First-principles data

MACE-MPA-0 (machine-learned potential) gives argutite (germanium dioxide) a formation energy from the elements of -1.8 eV per atom. Measurements on it find a formation enthalpy of -580.2 kJ/mol (crII, 298.15 K).
DFT-r2SCAN predicts that CaLa₃Al₈ [P3m1] has a formation energy from the elements of -0.5 eV per atom.